When Rh(CH3C(O)CHC(CH2)O)(acac) dissociation to Rh(acac) + CH3C(O)CHC(CH2)O (all species adsorbed on Rh(211)) (acac: acetylacetonate) is calculated with rev-vdW-DF2, the Rh-O distance in the transition state (breaking bond) is 2.32 Å, the magnitude of the transition state's imaginary frequency (rigid slab) is 31 cm-1, the net Bader charge on the adsorbate in the transition state is -0.81 e and the zero-point correction to the forward barrier is -0.01 eV.